Simulation summary

crystal & symmetry & theory & remark & lowest zone-centre optic mode frequency (negative when imaginary) [cm⁻¹] \\
\hline
Ga$_{4}$NP$_{3}$ & Amm2, #38 & DFT (PBEsol) & - & 70.92 \\
CaAs$_{2}$ & Cmcm, #63 & SevenNet-0 (machine-learned potential) & doubtful: it relaxed to a cell whose proportions differ from the given one's by over 8% & -142.7 \\